Crystal; Space group; Theory; Remark; Total energy with respect to the R3m configuration with 33% unlike-atom pairs [meV per atom]
monoclinic BiSbSe3; #11; DFT (LDA); doubtful: it includes the strain energy of another functional's geometry; -3.293